K3Er(SO4)3 (#7) by DFT-r2SCAN -> electrons per atom (filled shells, O 2p) 4.9, band centre from the valence band top (filled shells, O 2p) -2.68 eV
K2PbInBr5 (Cmc21) by r2SCAN+rVV10 -> electrons per atom (filled shells, K 3p) 6.0, band centre from the valence band top (filled shells, K 3p) -12.98 eV, electrons per atom (filled shells, Pb 6s) 2.0, band centre from the valence band top (filled shells, Pb 6s) -7.18 eV, electrons per atom (filled shells, Pb 6p) 1.4, electrons per atom (filled shells, In 5s) 1.9